Within r2SCAN+rVV10//rev-vdW-DF2, Ti(N(CH3)2)3Cp adsorbed on Si-terminated C54-TiSi2(111) precovered with 17.6 Ti per nm² (1.82 nm² surface supercell) (remark: the same calculation in rev-vdW-DF2 missed its lab check on clean surfaces) is found to have a formation energy (against Ti(N(CH3)2)3Cp(g)) of -3.77 eV.

the gas-phase insertion Ru(CH3)Cp(CO)2 + SiF2 → Ru(SiF2CH3)Cp(CO)2 was studied in r2SCAN-D4//ωB97X-D3(BJ) (remark: the same calculation in ωB97M-V missed its lab check on transition metals' reaction enthalpies), where its reaction enthalpy at 298 K equals -310.4 kJ/mol.

gaseous AlF3(PMe3) (name: trifluoro(trimethylphosphine)aluminium) was studied in binary-encounter-Bethe (BEB) theory on G0W0 levels//ωB97X-D3(BJ) (remark: not checked against measurements), where its electron-impact ionization rate coefficient (Maxwellian electrons, kT = 2 eV) equals 1.4e-16 m³/s, its electron-impact ionization rate coefficient (Maxwellian electrons, kT = 3 eV) equals 1.7e-15 m³/s, its electron-impact ionization rate coefficient (Maxwellian electrons, kT = 5 eV) equals 1.5e-14 m³/s and its electron-impact ionization rate coefficient (Maxwellian electrons, kT = 10 eV) equals 9.8e-14 m³/s.

The vacancy-boron pair (V_O–B_Si) in hafnon (hafnium silicate) (charge +2, spin 1/2, about Cs symmetry, nucleus: O with 1 Si at 1.63 Å and 2 Hf at 2.09 to 2.40 Å, 2.57 Å from the atom with the most spin, mean of 2 alike) was studied in PBEsol on HSE06 geometries, where its isotropic ¹⁷O hyperfine coupling a equals -8.43 MHz, its axial ¹⁷O hyperfine coupling b (A∥ = a + 2b) equals -12.9 MHz, its quadrupole coupling eQVzz/h of ¹⁷O equals 2.92 MHz and its net spin on the atom (in its Voronoi cell) equals 0.080 electrons.

An F atom (bonded to H, and to Hf of the surface; donating an H bond to F) of intact adsorbed HF on fluorinated monoclinic HfO2(-111) with a surface F density of 18.3 × 10¹⁴ cm⁻² (at a coverage of 0.76/nm²) was studied in r2SCAN ΔSCF on r2SCAN+rVV10 geometries (remark: its lab check passed, but had no case like this; the surface is metastable, as it has a lower form; a bond of the surface opens), where its core-level F 1s binding energy (from the vacuum level of the adsorbate-free surface, calibrated to one measured line) equals 693.69 eV.

Within LAK with a full core hole on r2SCAN geometries, an O atom (neighbours Ga at 1.86 Å (which has 4 O), Ga at 1.87 Å (3 O), In at 2.27 Å (6 O); 2.2 Å from the defect) at an O vacancy (charge 0; the missing O was bonded to 1 In and 2 Ga; nearest metals Ga at 1.2 Å, In at 2.2 Å, Ga at 2.6 Å, Ga at 2.8 Å and Ga at 3.5 Å) in amorphous In-Ga oxide (In:Ga = 1:2) (1 eV broadening, energy scale calibrated to ZnO's measured peak) (remark: such values missed their lab check; a learned potential made the glass) is found to have an onset of the O K-edge absorption (where the cross-section reaches 0.25 Mb) of 531.82 eV, a centroid of the O K-edge absorption (over 528 to 548 eV) of 538.34 eV, a peak energy of the O K-edge absorption (1st of 3 peaks) of 533.3 eV, a peak energy of the O K-edge absorption (2nd of 3 peaks) of 535.2 eV and a peak energy of the O K-edge absorption (3rd of 3 peaks) of 539.4 eV.

Within HSE06 on r2SCAN geometries, an O atom (bonded to 1 Ga and 3 Zn; 3.50 Å from the defect) at interstitial H (charge -1; as a hydroxyl; nearest metals Zn at 2.3 Å, Zn at 2.5 Å, Zn at 2.6 Å, Zn at 2.6 Å and Ga at 2.8 Å) in gallium zinc oxide (amorphous, 1 Ga per 1 Zn) (remark: such values missed their lab check; a learned potential made the glass; metals trap two of the electrons) is found to have a quadrupole coupling C_Q of ¹⁷O of 1.24 MHz.

Within optB88-vdW//rev-vdW-DF2, CHCHC adsorbed on Al/Cu-terminated η2-CuAl(001) (axes b < c < a) (remark: the same calculation in rev-vdW-DF2 missed its lab check) is found to have a formation energy (against CH4(g) and H2(g)) of 4.32 eV.

Within HSE06 ΔSCF on r2SCAN+rVV10 geometries, a C atom (in C8H25HfN4; bonded to 3 H and N; one of 8 alike) of reacted Hf(NMe2)4 (split into C6H18HfN3 (on O) and C2H7N (with H from the slab, with no bond to the surface)) on AlN(10-10) with one OH on each surface Al atom and one H on each surface N atom (at a coverage of 1.08/nm²) (remark: its lab check passed, but had no case like this; the surface is metastable, as it has a lower form; other products may be lower) is found to have a core-level C 1s binding energy (from the vacuum level of the adsorbate-free surface, calibrated to one measured line) of 289.91 eV.

Within B2GP-PLYP-D3(BJ)//ωB97X-D3(BJ), ion-pair production in the gas phase (e + Cr(CO)5(PH3) → CO⁺ + Cr(CO)4(PH3)⁻ + e) (remark: not checked against measurements; spin-contaminated) is found to have a thermochemical threshold energy at 0 K of 14.77 eV.

The etch step (*Ge)3GeCl + HCl(g) → (*Ge)2GeCl2 + *GeH (HCl breaking the Ge-Ge back bond) on Ge(111):H (1 H per top Ge) (1.25 nm² supercell) was studied in r2SCAN+rVV10, where its length of the new Ge-Cl bond in the product equals 2.20 Å and its length of the new Ge-H bond in the product equals 1.55 Å.

Within optB86b-vdW on r2SCAN geometries, Os dissolved in titanium diboride (P6/mmm, No. 191) (chemical-potential range limited by precipitation of the pure elements or by vacancies forming spontaneously, without other compounds as competing phases) (remark: not checked against measurements; may not be converged with the cell's size; this route is in doubt) is found to have an equilibrium activation energy of diffusion as an interstitial, from its most stable site (Ti-rich) of 8.09 eV and an equilibrium activation energy of diffusion as an interstitial, from its most stable site (B-rich) of 11.38 eV.

the reaction Al(CH3)3* → Al(CH3)2* + CH3* on Al-terminated RuAl(100) precovered with 2.5 (EtCp) per nm² (1.61 nm² surface supercell) was studied in optB88-vdW//rev-vdW-DF2 (remark: the same calculation in rev-vdW-DF2 missed its lab check on clean surfaces' barriers; the barrier may be far too high, as the path may not begin at the reactant's lowest pose; the saddle has no imaginary mode on a rigid slab; the layer rearranges into a higher form than its reference, and a lower one may exist; the search may have missed a lower arrangement of the layer), where its activation barrier from the adsorbed reactant equals 0.94 eV.

Ga adatom on freestanding 1H-MoS2 (monolayer) with a triple S-column vacancy around one ring was studied in HSE06+rVV10 on r2SCAN+rVV10 geometries (remark: the same calculation in r2SCAN+rVV10 missed its lab check), where its binding energy (at its deepest site, against the free atom, positive if bound) equals 3.79 eV, its energy relative to the free atom (at the transition state for passing through) equals -2.88 eV, its energy relative to an adatom on the pristine sheet (at its deepest site) equals -2.28 eV and its energy relative to an adatom on the pristine sheet (at the transition state for passing through) equals -1.37 eV.

ZrO2 (polar orthorhombic, No. 29) doped with Mg and W on 3.12% and 3.12% of the cation sites respectively (σ = 0, Zr30MgWO64 SQS (one configuration), homogeneous P reversal through Pbcm, O anions traversing the metal planes) was studied in r2SCAN+rVV10, where its volume per cation site (at the transition state) equals 32.92 Å³ and its theoretical band gap (at the transition state) equals 2.8 eV.

Within r2SCAN molecular dynamics, the recoil ejection of GaCl from the surface of initially clean a-InGaZnO4 carrying 6.0 HCl per square nanometre (kick along the outward normal to the group GaCl as a whole with ligands that it shared with its neighbours, which has 4 Ga-O and 1 Cl-Zn bonds to the surface and whose Ga lies 3.52 Å below the highest atom, 1.16 nm² cell at 0 K, one trajectory after a recoil of 14.28 eV, the departing fragment being the kicked atoms with any ligands that hung on them, less any that have broken away) (remark: may be off, as the trajectory didn't conserve energy well; a learned potential made the glass) is found to have a force pulling the departing fragment back (at 10.3 fs) of 4.06 eV/Å, a force pulling the departing fragment back (at 20.8 fs) of 4.99 eV/Å, a force pulling the departing fragment back (at 32.8 fs) of 5.23 eV/Å, a force pulling the departing fragment back (at 47.8 fs) of 4.36 eV/Å, a force pulling the departing fragment back (at 64.3 fs) of 1.55 eV/Å and a force pulling the departing fragment back (at 83.8 fs) of 2.26 eV/Å.

Within PBEsol on r2SCAN+rVV10 geometries, an isolated slab with 6 metal-atom layers built from bulk P21/c ZrO2 in the (001) orientation (2x1 cell, bare film, Hf-doped at 1 Zr sites, cell area 54 Å², dopants in the central layers) (remark: not checked against measurements) is found to have a solution energy (taking up monoclinic HfO2 and giving off monoclinic ZrO2) of 0.020 eV per Hf and a magnitude of the change on doping in the vacuum-level step of 0.01 eV.

Within HSE06 on r2SCAN+rVV10 geometries, wurtzite AlN with 25% Mg and 8.33% W on the cation sublattice (stress-free, single Al32Mg12W4N48 special quasirandom structure, lowest-barrier path found without constraints for polarization reversal in 48 formula units) is found to have a theoretical band gap (at the transition state) of 1.1 eV.

Within ωB97M-V//ωB97X-D3(BJ), the gas-phase dissociative ionization e⁻ + MnCp(CO)(PF3) → MnCp(PF3)⁺ + CO + 2 e⁻ (remark: not checked against measurements; a ground state's spin is unsure) is found to have a thermochemical threshold energy at 0 K of 7.10 eV.

Within PBEsol on HSE06 geometries, the calcium-aluminum pair (Ca_Ga–Al_Ga) in β-gallium oxide (0 charge state, spin-1/2, at Ga sites with 6 and 6 O neighbors at average distances of 2.00 and 2.00 Å respectively, near-C1 symmetry) is found to have a net spin on all the Al atoms of 0.00 electrons, a net spin on all the Ca atoms of 0.00 electrons, a net spin on all the Ga atoms of -0.01 electrons and a net spin on all the O atoms of 1.02 electrons.

Within DD-PBE0 on HSE06 geometries, Cl on O's site next to Si on Al's site in alpha-Al2O3 (R-3c) (charge +1, spin 1/2, about C1 symmetry, nucleus: O with 1 Si at 1.73 Å and 3 Al at 1.87 to 2.18 Å, 1.73 Å from the atom with the most spin) (remark: this charge is never the stable one) is found to have an isotropic ¹⁷O hyperfine coupling a of -70.6 MHz, an axial ¹⁷O hyperfine coupling b (A∥ = a + 2b) of -7.40 MHz, a quadrupole coupling eQVzz/h of ¹⁷O of -3.39 MHz and a net spin on the atom (in its Voronoi cell) of 0.047 electrons.

Within RPBE, a single Ta adatom on 1.5% biaxially tensile-strained Cu(111) (remark: not checked against measurements) is found to have a hopping diffusion barrier in the easiest direction of 0.044 eV.

Within optB88-vdW on rev-vdW-DF2 geometries, an ordered monolayer of the thiol C6H6S (R-SH → RS* + H*, R = phenyl, H* on a surface anion) on clean GaN(10-10) surface (areal density 4.06 nm⁻², 2-molecule supercell) (remark: not checked against measurements) is found to have a reaction energy per molecule (from the uncoated surface and the gas, negative if favourable) of -3.15 eV.

Within rev-vdW-DF2//r2SCAN+rVV10, the ligand transfer F* + Al(C2H5)3 → C2H5* + AlF(C2H5)2, which hands C2H5 to a top Al atom (originally bonded to 5 F) on five-coordinate site of α-AlF3(01-12) (surface unit cell of 1.92 nm²) (remark: not checked against measurements; the product has a lower form) is found to have a reaction energy (from the separated reactants to the separated products) of 0.94 eV and a desorption energy of the gaseous product of 2.05 eV.

the polar Pca2₁ phase of Hf0.5Zr0.5O2 with 12.5 cat.% Ti (biaxially strained (+2%) (111) film, single Hf14Zr14Ti4O64 SQS, coherent polarization reversal, O-crossing path through Pbcm (cation planes traversed)) was studied in r2SCAN+rVV10, where its mean travel of the anions relative to the cations equals 0.833 Å and its effective charge of an anion over its travel equals -2.05 e.

Within optB86b-vdW on r2SCAN geometries, a chromium-for-titanium substitution in dititanium nitride (P42/mnm, No. 136) (remark: not checked against measurements) is found to have a solution energy (against bulk Cr and bulk Ti) of 1.54 eV.

Within r2SCAN, an Ni-site Cu substitution at the coincidence interface joining Pnma NiSi(010) to Ta-terminated WC-type TaN(0001) (areal solute density 1/1.42 nm⁻², commensurate 5:19 surface cells, θ = 7.4°, ε(TaN) = 3.5%, -3%) (remark: not checked against measurements; an idealized interface, with no sites tried inside the TaN; the host has moments that may be an artifact; the conductor would break within itself first) is found to have a free-surface segregation energy from a substitutional site in bulk NiSi (negative if bound) (solute on the NiSi fracture surface) of -0.94 eV.

Within RPBE ΔSCF on r2SCAN+rVV10 geometries, a C atom (bonded to 3 H and Al) of intact adsorbed AlMeCl2 on clean TiN(100) (at a coverage of 0.86/nm²) (remark: not checked against measurements) is found to have a core-level C 1s binding-energy shift (relative to C bonded to 3 H and Al in gaseous AlMeCl2, after adding the adsorbate-free surface's work function) of -3.19 eV.

Within optB88-vdW//rev-vdW-DF2, the reaction Ir(C2H4)2(acac)* + O* → Ir(C2H4)2* + CH3C(O)2CHC(CH3)O* on Ir(100) (acac: acetylacetonate) (remark: the same calculation in rev-vdW-DF2 missed its lab check; the path may rise further; only an estimate, as no saddle converged) is found to have an activation barrier from the separately adsorbed reactants of 0.92 eV.

V_O with added H near the a-ZrO2/a-SiO2 interface (z = 1.2 Å into amorphous ZrO2, with z = 0 at interface 1) was studied in HSE06 (remark: one site in one model; the defect moves or rebonds away from this site; a lower structure may be missing; the passivant doesn't stay bonded at the defect; includes a wider rearrangement of the stack; an unsure charge correction; its depth differs with its charge; not checked against measurements), where its passivation reaction energy (negative if exothermic) exchanging atoms with H2 molecules (Fermi level at mid-gap of amorphous ZrO2) equals -1.12 eV.

aqueous F⁻ attack on the Si-H bond of Si(SiH3)2(OH)-H, a cluster model of silicon, in the presence of NH4⁺ (3 extra explicit H2O, [preassociated etchant] = 1 M, associative mechanism) was studied in B3LYP-D4/C-PCM (remark: this method missed its lab check), where its Gibbs energy rise at 25 °C (between the two points that set ωB97M-V's barrier) equals 81.6 kJ/mol.

Within r2SCAN, Fe on B's site in cubic BAs (F-43m) (net spin 5 μB at charge 0 and 4 μB at charge -1) (remark: the spin is unsure) is found to have a mass-weighted displacement ΔQ between the charge states (0/-1) of 0.64 amu^½ Å and a largest displacement of an atom between the charge states (0/-1) of 0.03 Å.